formula, system, method, remark, result
amorphous InGaZnO_x (In/Ga/Zn molar ratio 1/2/1), "Ga atom (neighbours O at 1.88, 1.89, 1.89, 1.92 and 2.24 Å; nearest metal Zn at 2.92 Å; 2.38 Å from the defect) at interstitial H (charge +1; as a hydroxyl; nearest metals Ga at 2.4 Å, Ga at 2.4 Å, Zn at 2.6 Å, Zn at 2.7 Å and In at 2.8 Å)", LAK on r2SCAN geometries, "such values missed their lab check; a learned potential made the glass; the sign means little, as η is near 1", ⁷¹Ga quadrupolar coupling constant C_Q 16.5 MHz; quadrupolar asymmetry 0.97
Ga2O3 in the amorphous phase, "Ga atom (bonded to 5 O; 3.06 Å from the defect) at interstitial H (charge +1; as a hydroxyl; nearest metals Ga at 2.3 Å, Ga at 2.3 Å, Ga at 2.5 Å, Ga at 2.5 Å and Ga at 3.1 Å)", HSE06 on r2SCAN geometries, such values missed their lab check; a learned potential made the glass, ⁷¹Ga quadrupolar coupling constant C_Q -19.8 MHz
amorphous In-Ga-Zn oxide (In:Ga:Zn = 1:4:1), "Ga atom (bonded to 5 O at 1.84 to 2.23 Å), defect-free, quenched sample 8", DFT-r2SCAN, such values missed their lab check; a learned potential made the glass, ⁷¹Ga quadrupolar coupling constant C_Q -23.9 MHz; quadrupolar asymmetry 0.77
amorphous Ga-Zn oxide (Ga:Zn = 1:2), "Ga atom (bonded to 5 O at 1.88 to 2.02 Å), defect-free, quenched sample 6", HSE06 on r2SCAN geometries, such values missed their lab check; a learned potential made the glass, ⁷¹Ga quadrupolar coupling constant C_Q 22.8 MHz
amorphous Ga-Zn-O with Ga:Zn = 5:1, "Ga atom (bonded to 4 O; 3.31 Å from the defect) at an O vacancy holding two H (charge 0; as two H on metals; the missing O was bonded to 3 Ga; nearest metals Ga at 1.7 Å, Ga at 1.9 Å, Ga at 2.3 Å, Ga at 3.3 Å and Ga at 3.4 Å)", DFT-r2SCAN, such values missed their lab check; a learned potential made the glass, ⁷¹Ga quadrupolar coupling constant C_Q -19.7 MHz; quadrupolar asymmetry 0.35
amorphous Ga-Zn-O with Ga:Zn = 1:1, "Ga atom (with a share of the trapped electrons; neighbours O at 1.94, 1.95 and 1.95 Å; nearest metal Zn at 2.35 Å; 2.52 Å from the defect) at interstitial H (charge -1; as a hydroxyl; nearest metals Ga at 2.5 Å, Zn at 2.6 Å, Zn at 2.7 Å, Ga at 2.7 Å and Ga at 3.6 Å)", LAK on r2SCAN geometries, such values missed their lab check; a learned potential made the glass; metals trap two of the electrons; includes a lasting rearrangement of the glass, ⁷¹Ga quadrupolar coupling constant C_Q -36.5 MHz; quadrupolar asymmetry 0.26
amorphous InGaZnO_x (In/Ga/Zn molar ratio 1/3/2), "Ga atom (bonded to 4 O; to 5 O without the defect; 2.42 Å from the defect) at an O vacancy (charge +2; the missing O was bonded to 1 In, 2 Ga and 1 Zn; nearest metals In at 2.1 Å, Zn at 2.3 Å, Ga at 2.4 Å, Ga at 2.4 Å and In at 2.8 Å)", LAK on r2SCAN geometries, such values missed their lab check; a learned potential made the glass, ⁷¹Ga quadrupolar coupling constant C_Q -11.3 MHz
amorphous InGaZnO_x (In/Ga/Zn molar ratio 2/1/1), "Ga atom (bonded to 4 O at 1.81 to 1.95 Å) (the higher in coupling of 2 such), defect-free, quenched sample 8", DFT-r2SCAN, such values missed their lab check; a learned potential made the glass, ⁷¹Ga quadrupolar coupling constant C_Q 22.8 MHz; quadrupolar asymmetry 0.72
amorphous In-Ga-O with In:Ga = 1:2, "Ga atom (bonded to 5 O at 1.85 to 2.11 Å) (the higher in coupling of 2 such), defect-free, quenched sample 3", HSE06 on r2SCAN geometries, such values missed their lab check; a learned potential made the glass, ⁷¹Ga quadrupolar coupling constant C_Q 25.5 MHz
amorphous Ga-Zn-O with Ga:Zn = 1:5, "Ga atom (bonded to 4 O; 3.84 Å from the defect) at interstitial H (charge -1; as a hydroxyl; nearest metals Ga at 2.4 Å, Zn at 2.4 Å, Zn at 2.8 Å, Zn at 3.0 Å and Zn at 3.1 Å)", HSE06 on r2SCAN geometries, "such values missed their lab check; a learned potential made the glass; metals trap two of the electrons, and in HSE06 such forms are almost never as stable as charge +1; includes a lasting rearrangement of the glass", ⁷¹Ga quadrupolar coupling constant C_Q 21.2 MHz
amorphous In-Ga-O with In:Ga = 3:1, "Ga atom (bonded to 4 O; 3.96 Å from the defect) at interstitial H (charge +1; as a hydroxyl; nearest metals In at 2.4 Å, In at 2.6 Å, In at 2.6 Å, In at 2.8 Å and In at 2.9 Å)", LAK on r2SCAN geometries, such values missed their lab check; a learned potential made the glass, ⁷¹Ga quadrupolar coupling constant C_Q -22.5 MHz
amorphous In-Ga-Zn oxide (In:Ga:Zn = 4:1:1), "Ga atom (bonded to 5 O at 1.83 to 2.14 Å), defect-free, quenched sample 7", DFT-r2SCAN, such values missed their lab check; a learned potential made the glass, ⁷¹Ga quadrupolar coupling constant C_Q -15.1 MHz; quadrupolar asymmetry 0.29
amorphous InGaZnO_x (In/Ga/Zn molar ratio 2/3/1), "Ga atom (neighbours O at 1.82, 1.82, 1.82 and 1.91 Å; nearest metal Zn at 3.04 Å; 2.25 Å from the defect) at an O vacancy (charge +2; the missing O was bonded to 2 In, 1 Ga and 1 Zn; nearest metals In at 2.1 Å, Ga at 2.2 Å, In at 2.3 Å, Zn at 2.6 Å and In at 3.2 Å)", LAK on r2SCAN geometries, "such values missed their lab check; a learned potential made the glass; the sign means little, as η is near 1", ⁷¹Ga quadrupolar coupling constant C_Q 23.0 MHz; quadrupolar asymmetry 0.96
amorphous In-Ga-O with In:Ga = 1:5, "Ga atom (bonded to 4 O; to 5 O without the defect; 2.26 Å from the defect) at an O vacancy (charge +2; the missing O was bonded to 3 Ga; nearest metals Ga at 2.2 Å, Ga at 2.3 Å, Ga at 2.3 Å, Ga at 3.4 Å and In at 3.4 Å)", LAK on r2SCAN geometries, such values missed their lab check; a learned potential made the glass, ⁷¹Ga quadrupolar coupling constant C_Q 17.1 MHz
amorphous InGaZnO_x (In/Ga/Zn molar ratio 1/3/6), "Ga atom (bonded to 4 O; 3.36 Å from the defect) at an O vacancy holding one H (charge +1; as H on metal; the missing O was bonded to 2 Ga and 1 Zn; nearest metals Ga at 1.8 Å, Ga at 1.8 Å, Zn at 2.6 Å, Zn at 3.2 Å and Ga at 3.4 Å)", HSE06 on r2SCAN geometries, such values missed their lab check; a learned potential made the glass, ⁷¹Ga quadrupolar coupling constant C_Q 10.4 MHz
amorphous InGaZnO_x (In/Ga/Zn molar ratio 2/1/3), "Ga atom (bonded to 4 O; 3.58 Å from the defect) at an O vacancy (charge 0; the missing O was bonded to 1 Ga and 3 Zn; nearest metals Ga at 1.6 Å, Zn at 1.7 Å, Zn at 1.9 Å, Zn at 2.4 Å and Zn at 3.4 Å)", DFT-r2SCAN, such values missed their lab check; a learned potential made the glass, ⁷¹Ga quadrupolar coupling constant C_Q 5.2 MHz; quadrupolar asymmetry 0.08
amorphous Ga-Zn-O with Ga:Zn = 2:1, "Ga atom (bonded to 4 O at 1.84 to 1.89 Å), defect-free, quenched sample 6", HSE06 on r2SCAN geometries, such values missed their lab check; a learned potential made the glass, ⁷¹Ga quadrupolar coupling constant C_Q -15.3 MHz
amorphous InGaZnO_x (In/Ga/Zn molar ratio 1/1/2), "Ga atom (bonded to 4 O at 1.80 to 1.89 Å) (the 3rd highest in coupling of 3 such), defect-free, quenched sample 8", DFT-r2SCAN, such values missed their lab check; a learned potential made the glass, ⁷¹Ga quadrupolar coupling constant C_Q -19.1 MHz; quadrupolar asymmetry 0.29
amorphous In-Ga-O with In:Ga = 2:1, "Ga atom (bonded to 5 O; 3.96 Å from the defect) (the higher in coupling of 2 such) at an O vacancy (charge +2; the missing O was bonded to 4 In; nearest metals In at 2.2 Å, In at 2.4 Å, In at 2.6 Å, In at 2.7 Å and In at 3.5 Å)", HSE06 on r2SCAN geometries, such values missed their lab check; a learned potential made the glass, ⁷¹Ga quadrupolar coupling constant C_Q -18.4 MHz
amorphous InGaZnO_x (In/Ga/Zn molar ratio 3/2/1), "Ga atom (bonded to 3 O and 1 H; to 4 O without the defect; 1.79 Å from the defect) at an O vacancy holding one H (charge +1; as H on metal; the missing O was bonded to 2 In and 2 Ga; nearest metals Ga at 1.8 Å, Ga at 2.1 Å, In at 2.5 Å, In at 2.6 Å and In at 3.6 Å)", DFT-r2SCAN, such values missed their lab check; a learned potential made the glass, ⁷¹Ga quadrupolar coupling constant C_Q -36.2 MHz; quadrupolar asymmetry 0.85
amorphous InGaZnO4 quenched at 3 K/ps, "Ga atom (bonded to 4 O and 1 H; to 4 O without the defect; 1.95 Å from the defect) at an O vacancy with one H 2.9 Å away (charge -1; as H on metal; the missing O was bonded to 3 In; the metals nearest to the vacant site are In at 1.9 Å, In at 1.9 Å, In at 2.0 Å, Zn at 2.9 Å and Ga at 3.5 Å)", HSE06 on r2SCAN geometries, "such values missed their lab check; a learned potential made the glass; metals trap two of the electrons, and in HSE06 such forms are almost never as stable as charge +1; includes a lasting rearrangement of the glass", ⁷¹Ga quadrupolar coupling constant C_Q 6.4 MHz
amorphous InGaZnO_x (In/Ga/Zn molar ratio 5/1/6), "Ga atom (bonded to 4 O; 2.38 Å from the defect) at interstitial H (charge -1; as a hydroxyl; nearest metals Ga at 2.4 Å, In at 2.5 Å, Ga at 2.5 Å, Zn at 2.6 Å and Zn at 2.6 Å)", DFT-r2SCAN, "such values missed their lab check; a learned potential made the glass; it may ionize in a larger cell; metals trap two of the electrons, and in HSE06 such forms are almost never as stable as charge +1; includes a lasting rearrangement of the glass", ⁷¹Ga quadrupolar coupling constant C_Q 15.1 MHz; quadrupolar asymmetry 0.62
amorphous In-Ga-O with In:Ga = 1:1, "Ga atom (bonded to 5 O; 3.64 Å from the defect) at interstitial H (charge -1; as H on metal; nearest metals Ga at 1.5 Å, Ga at 2.6 Å, Ga at 2.9 Å, In at 2.9 Å and Ga at 3.0 Å)", DFT-r2SCAN, such values missed their lab check; a learned potential made the glass; usually not the lowest form at this charge; includes a lasting rearrangement of the glass, ⁷¹Ga quadrupolar coupling constant C_Q 20.8 MHz; quadrupolar asymmetry 0.24